Computed values

Compound & Symmetry & Theory & DOS at the Fermi level [per eV per atom] \\
\hline
cesium lead chloride Cs3Pb4Cl12 & #204 & r2SCAN+rVV10 & 0.17 \\
FeCo2Al4 & I4/mmm & r2SCAN & 0.22 \\